Simulation summary

Crystal & Symmetry & Functional & Calculated band gap [eV] \\
\hline
Cu3WO5 & Cm & r²SCAN+U & 0.00 \\
CuCr3S5 & Pna21 & DFT (r2SCAN) & 0.48 \\